Calculated properties

We ran r²SCAN ΔSCF on r²SCAN+rVV10 geometries on an O atom (in C4H12NO3Si; bonded to 2 O) of the adsorbed product of the step O-SiH2(NEt2)* + O3 → O-SiH(NEt2)(OOOH)* (earlier: SiH2(NEt2)2 binds at O-H and loses NEt2 as HNEt2) on (101)-oriented α-cristobalite SiO<sub>2</sub> with a single-silanol surface concentration of 4.9 × 10¹⁴ cm⁻² (areal coverage of 0.61 per square nanometer) (remark: not checked against measurements; the product may have lower forms) and found that its initial-state part of the O 1s shift (relative to O bonded to 2 O in gaseous O3) is -4.07 eV.